Computed values

At the rev-vdW-DF2 level, NH3 adsorbed on Rh(211) precovered with 9.4 NH per nm² (1.07 nm² cell) shows a q_Bader(ads) of 0.02 e, an adsorbate-induced work function change of -0.27 eV and a highest harmonic vibrational frequency of the adsorbate of 3470 cm^-1.
According to DD-PBE0 on HSE06 geometries, a complex of an yttrium atom occupying a hafnium lattice site and an yttrium atom occupying a hafnium lattice site (Y_{Hf}–Y_{Hf}) in hafnium oxide (space group #29) (charge -1, spin 1/2, about C1 symmetry, nucleus: O with 2 Hf at 2.12 to 2.15 Å, 1 O at 2.37 Å and 1 Y at 2.38 Å, with the most spin) (remark: this charge is never the stable one; the electron may be partly the host's own) has an a_iso(¹⁷O) of -45.2 MHz, a ¹⁷O anisotropic HFCC A_aniso (A∥ = A_iso + 2A_aniso) of -101 MHz, an e²qQ/h for ¹⁷O of -11.0 MHz and a local spin population from Voronoi analysis of 0.649 electrons.
At the CCSD(T)//ωB97X-D3(BJ) level, the gas-phase proton-transfer reaction AlH(CH₃)₂ + CH₃SH → Al(CH₃S)(CH₃)₂ + H₂ shows an enthalpy of reaction at 298 K of -101.5 kJ mol⁻¹.
According to DFT-r2SCAN, C on O's site next to Ga on Zr's site in monoclinic ZrO2 (space group P21/c) (charge +2, at a 3-fold site of O, C1 symmetry, local vibrational mode: the highest of 2) (remark: its lab check passed, but had no case like this) has a harmonic vibrational frequency shift on substituting ¹³C for the defect's ¹²C of -29.9 cm^-1 and a Δω_harm (¹⁶O → ¹⁸O at an O site 1.34 Å from the defect C) of -13.9 cm^-1.
According to DFT-r2SCAN, Au-doped Σ5 (210)[001] symmetric tilt grain boundary of bcc Mo (most favorable segregation site, 1 solute per 0.89 nm²) has a solute-to-nearest-Mo distance for the Au solute of 2.88 angstrom, a net atomic charge of the Au solute (Bader) of -1.03 e and a Voronoi atomic volume of segregated Au of 18.8 Å3.
At the G0W0@ωB97X-D3(BJ)//ωB97X-D3(BJ) level, gaseous Mo(allyl)3 (name: tris(allyl)molybdenum) (remark: not checked against measurements) shows a binding energy of occupied level 25, counted from the highest, with levels of like energy grouped of 25.2 eV.
According to rev-vdW-DF2//r²SCAN+rVV10, the ligand transfer F* + SnCl2 → Cl* + SnFCl, which hands Cl to a top Zn atom (originally bonded to 4 F and 1 O) on fluorinated hexagonal wurtzite (P6_3mc) ZnO(101̄0) with 11.9 F/nm² (surface unit cell of 1.34 nm²) (remark: r2SCAN+rVV10 missed its lab check on barriers; a higher saddle may lie on the way; a lower path may exist; a more strongly bound state lies off this path; no saddle was found; the surface is metastable, as it has a lower form) has an overall activation barrier including product desorption (maximum energy increase from any state to a subsequent one) of 1.20 eV.
According to r²SCAN on PBEsol geometries, amorphous-phase Ru₇₂Al₁₈N₁₀ (structure obtained by quenching the liquid) (remark: a learned potential made the glass) has a DOS at the Fermi level of 0.79 states/(eV atom).
At the PW6B95-D3(BJ)//ωB97X-D3(BJ) level, gas-phase ligand exchange between SiH(CH₃)₂(N(CH₃)₂) and SiH₄ to give SiH₂(CH₃)(N(CH₃)₂) and SiH₃CH₃ (remark: not checked against measurements) shows an activation enthalpy ΔH‡ at 298 K for the singlet pathway from isolated reactants of 242.1 kJ mol⁻¹.
According to r²SCAN ΔSCF on r²SCAN+rVV10 geometries, an F atom (in C2F3O2; bonded to C, and to Y of the surface) of the adsorbed product of the step OH* + CF3COOH → O2CCF3* + H2O on hydroxylated bixbyite Y2O3(111), with 3.1 bridging OH per nm² (coverage 0.52 per nm²) (remark: its lab check passed, but had no case like this; the product may have lower forms) has an EB(F 1s) (adsorbate-free surface E_vac = 0, calibrated to one experimental line) of 692.98 eV.
According to ωB97X-D3(BJ), the gas-phase proton-transfer reaction PtF₆ + CH₃OH → Pt(CH₃O)F₅ + HF has a length of the reacting Pt–F bond in the first reactant of 1.82 angstrom, a first-reactant Mayer bond order for the Pt–F bond that undergoes reaction of 0.93, a q(Pt) (Hirshfeld, reactant 1) of 1.05 e, a R_H–O (reacting bond in reactant 2) of 0.96 angstrom and a BO_Mayer(H–O) of the reacting bond in reactant 2 of 0.98.
According to transition-state theory with Eckart tunneling on ωB97M-V//ωB97X-D3(BJ), the gas-phase ligand exchange Ti(CH3)2Cp2 + SiH2Cl2 → Ti(CH3)Cp2Cl + SiH2ClCH3 (remark: not checked against measurements; part of the path wasn't followed, so the barrier may be higher) has a log10 of the high-pressure-limit rate constant (cm³ molecule⁻¹ s⁻¹) at 100 °C of -23.1, a log10 of the high-pressure-limit rate constant (cm³ molecule⁻¹ s⁻¹) at 200 °C of -21.5, a log10 of the high-pressure-limit rate constant (cm³ molecule⁻¹ s⁻¹) at 300 °C of -20.5 and a log10 of the high-pressure-limit rate constant (cm³ molecule⁻¹ s⁻¹) at 400 °C of -19.7.
According to rev-vdW-DF2, the SiOCH(CH₃)₂ adsorbate on the Si/Ti-terminated Ti₅Si₃(0001) facet (remark: the program warned about an electronic state) has a q_Bader(ads) of -0.64 e, a ΔWF on adsorption, 1.44 nm² per adsorbate of -0.51 eV and a highest harmonic vibrational frequency of the adsorbate of 3026 cm^-1.
According to DD-PBE0 on HSE06 geometries, Mn on Si's site in 3C-SiC (space group F-43m) (3C polytype, charge +1, spin 1, about Td symmetry, nucleus: Si with 4 C at 1.88 to 1.91 Å, 3.1 Å from the atom with the most spin, mean of 12 alike) (remark: may be spin-contaminated; the isotropic part lacks core polarization) has a ²⁹Si Fermi contact term of -14.0 MHz and a ²⁹Si anisotropic hyperfine parameter b (with A∥ = a + 2b) of -1.20 MHz.
According to DFT-r2SCAN, an O atom (bonded to 3 Ga; to 2 Ga and 1 Zn without the defect; 1.87 Å from the defect) at an O vacancy (charge +2; the missing O was bonded to 2 Ga and 1 Zn; nearest metals Ga at 2.0 Å, Ga at 2.3 Å, Zn at 2.5 Å, Ga at 3.1 Å and Ga at 3.4 Å) in amorphous Ga-Zn oxide (Ga:Zn = 2:1) (remark: such values missed their lab check; a learned potential made the glass; includes a lasting rearrangement of the glass) has a ¹⁷O quadrupolar coupling constant C_Q of 5.89 MHz and a ηQ of 0.31.
According to DFT-r2SCAN, Sn at the symmetric [11̄00] tilt grain boundary with (112̄4) boundary plane in hcp Ru (solute on the Ru site 1.2 Å away from the interface plane, boundary area of 0.65 nm² per solute atom) (remark: this method missed its lab check) has a dopant or impurity segregation energy, bulk Ru substitutional site as zero (negative if trapped) of -0.57 eV.
At the harmonic transition-state theory on optB88-vdW//rev-vdW-DF2 level, the reaction RuO(OH)* + H* → RuO* + H2O* on Al/Ru-terminated RuAl(110) (remark: the same calculation in rev-vdW-DF2 missed its lab check on barriers; the saddle is only one stage's, and another may be higher; DFT didn't follow the whole path) shows a common logarithm of the rate constant of the forward reaction in s⁻¹ per site, at 200 °C and unit coverages of -5.0, a common logarithm of the rate constant of the forward reaction in s⁻¹ per site, at 300 °C and unit coverages of -1.7, a common logarithm of the rate constant of the forward reaction in s⁻¹ per site, at 400 °C and unit coverages of 0.7 and a base-10 logarithm of the per-site reverse rate constant in s⁻¹ at 300 °C and unit coverages of 7.8.
At the PBEsol on r²SCAN geometries level, Co migration by the vacancy mechanism in TiSi (space group Pnma) (on Si's site, paired with a vacancy of Si, axes b < c < a, rich limits set by the pure elements or spontaneous vacancies, ignoring other compounds) (remark: the same calculation in r2SCAN missed its lab check; diffusion in real samples may be far faster) shows an activation energy of diffusion with equilibrium vacancies, Ti-rich of 3.77 eV and an activation energy of diffusion with equilibrium vacancies, Si-rich of 5.47 eV.
According to ωB97M-V//r²SCAN+rVV10 with a CCSD(T) cluster correction, the reaction O-Si(OEt)3* → O-SiH(OEt)2* + MeCH=O (β-hydride elimination; following O-H* + Si(OEt)4 → O-Si(OEt)3* + EtOH; the grafted Si is bonded to one O of the surface) on α-cristobalite SiO₂(101) with 4.9 single Si-OH groups per nm² (surface cell area 1.63 nm²) (remark: not checked against measurements) has a ΔE_rxn (separated products) of 2.34 eV, a ΔEr to the adsorbed product state, prior to desorption of 1.91 eV and an energy required to desorb the gaseous product of 0.43 eV.
At the DFT-r2SCAN level, heavily Re-doped In₂O₃ (Ia-3) with 3.12% substitution on the In sublattice (9.5×10²⁰ cm⁻³) (periodic array of neutral dopants, site beside 6 O, at the undoped r2SCAN lattice, lowest competing form, moved to the site beside 6 O, site symmetry 2) (remark: not checked against measurements) shows a relative energy versus the ground-state form with site point symmetry -3 of 0.42 eV, an average distance from Re to its nearest neighbors of 2.062 angstrom, a minimum nearest-neighbor bond length d_min of Re of 2.039 angstrom, a d_max(Re–NN) of 2.083 angstrom, an off-centre displacement of rhenium of 0.04 angstrom and a spin magnetic moment per dopant atom of 3 μ_B.
According to DFT-PBEsol, an α-In2Se3-type monolayer of Al2SSe2 (Se-Al-S-Al-Se from the bottom) (in a form with sixfold metals and the middle anion centred (AbCaB), on its own relaxed lattice) (remark: not checked against measurements) has a total-energy difference E − E(polar) of 203.38 meV per 5-atom cell.
At the DFT-r2SCAN level, ZnO (P63mc) with P on 6.25% of the Zn sites (2.6×10²¹ cm⁻³) (periodic array of neutral dopants, at the undoped r2SCAN lattice, site symmetry m) (remark: not checked against measurements) shows a SOC-induced change in EF − E_CBM (undoped host, rigid-band approximation, same electron concentration) of 0.000 eV.
According to DFT-r2SCAN, a Zn atom (bonded to 4 O at 1.91 to 2.20 Å) in gallium zinc oxide (amorphous, 1 Ga per 2 Zn) (defect-free quenched configuration #3) (remark: such values missed their lab check; a learned potential made the glass) has a C_Q(⁶⁷Zn) of 21.2 MHz and a ηQ of 0.75.
At the PBEsol on rescaled r²SCAN geometries level, migration of the bromine interstitial in ditantalum nitride (space group #162) (remark: not checked against measurements; the lowest interstitial has a host atom off its site, which may take a high barrier to reach; in the undisturbed crystal it would dissolve less, bind to vacancies more strongly and perhaps move faster; the small cell strains the interstitial, raising its energy; the small cell strains the saddle, raising its energy; reaching this path from the most stable site may cost more) shows an activation energy for migration in the (001) plane neglecting zero-point energy of 0.53 eV and an activation energy for migration in the (001) plane including r2SCAN zero-point energy of 0.52 eV.
At the HSE06 on r²SCAN+rVV10 geometries level, co-substituted layered hexagonal Al₀.₇₅Sc₀.₂₅N (no buckling allowed) with Ca at a cation fraction of 4.17% and O at an anion fraction of 4.17% (zero external stress, random alloy modelled by one Al₃₄Sc₁₂Ca₂N₄₆O₂ SQS) (remark: not checked against measurements) shows a highest occupied level relative to that of the wurtzite phase, aligned at the anions of 0.93 eV and a shift of the conduction band minimum from its wurtzite-phase value, referenced to the anions of -0.34 eV.
At the r²SCAN on HSE06 geometries level, La on Hf's site in HfSiO4 (space group I41/amd) (charge +1, spin 1, about C1 symmetry, nucleus: O with 1 Si at 1.65 Å and 1 Hf at 2.09 Å, with the most spin, mean of 2 alike) (remark: the defect's images may have set the spin's place) shows an e²qQ/h for ¹⁷O of -7.77 MHz and a local spin population from Voronoi analysis of 0.495 electrons.
According to r²SCAN+rVV10, a rearranged form of bare β-Si3N4(0001), after replacing 0.7 N per nm² by 3 Br each (1.50 nm² cell) (remark: a rebuilt layer, which a real surface needn't reach) has a mean net atomic charge (Bader) of added Br with 1 Si neighbors of -0.72 e and a ⟨d(Br–Si)⟩ for added Br bonded to 1 Si of 2.195 angstrom.
At the HISS level, a chromium atom occupying a hafnium lattice site (Cr_{Hf}) in HZO (space group #7) (net spin moment: 3 μB for charge -1, 4 μB for charge -2) (remark: the host also self-traps holes; such barriers missed their lab check, and real ones can be far lower) shows a classical barrier for hole capture at charge state -2 (configuration-coordinate diagram) of 2.28 eV and a ΔEb for h⁺ capture (Marcus), initial charge state -2 of 1.44 eV.
At the harmonic transition-state theory on optB88-vdW//rev-vdW-DF2 level, the surface reaction HCHO_ads → HCO_ads + H_ads on C54-type TiSi₂(131) terminated by both Si and Ti atoms (axis convention a < b < c) (remark: the same calculation in rev-vdW-DF2 missed its lab check on barriers) shows a log10(k1/s⁻¹), forward step, T = 200 °C of 5.1, a log10(k1/s⁻¹), forward step, T = 300 °C of 6.4, a log10(k1/s⁻¹), forward step, T = 400 °C of 7.4, a base-10 logarithm of the per-site reverse rate constant in s⁻¹ at 300 °C and unit coverages of 7.0 and a log10 of the reaction probability per gas-surface collision at 300 °C of 0.0.
According to ωB97X-D3(BJ), the product complex of the gas-phase ligand exchange Pt(CH3)3Cp + Al(CH3)3 → Pt(CH3)4 + Al(CH3)2Cp (singlet spin state) has a platinum–carbon distance for the bond that the reaction cleaves of 2.56 angstrom, a Pt-C MBO (bond broken on reaction) of 0.39, an aluminum–carbon distance for the bond that the reaction cleaves of 2.07 angstrom, an Al-C MBO (bond broken on reaction) of 0.74, a r(Pt–C) for the bond made in the reaction of 2.33 angstrom and a Mayer bond order (MBO) of the Pt–C bond created during the reaction of 0.38.
At the LAK on r²SCAN geometries level, Zn2SnO4 (P4122) with Mo on 3.12% of the Zn sites (7.7×10²⁰ cm⁻³) (periodic array of neutral dopants, site beside 6 O, at the undoped r2SCAN lattice, no spin-orbit coupling) (remark: not checked against measurements) shows a calculated undoped host band gap of 2.267 eV.
At the DFT-PBEsol level, H diffusion along the coincidence interface of Ir(111) with Ti-terminated TiN(111) (matched at 16:13 surface cells, rotated by 13.9°, TiN strained by 0.8% and 0.8%) (remark: the same calculation in r2SCAN missed its lab check; an idealized interface) shows a Q along [1̄01] (formation + migration) of 0.50 eV, a Q along [12̄1] (formation + migration) of 0.50 eV, an activation energy in the easiest direction minus the bulk value of 0.07 eV and a lowest grain-boundary diffusion activation energy relative to bulk, including the segregation energy of -0.69 eV.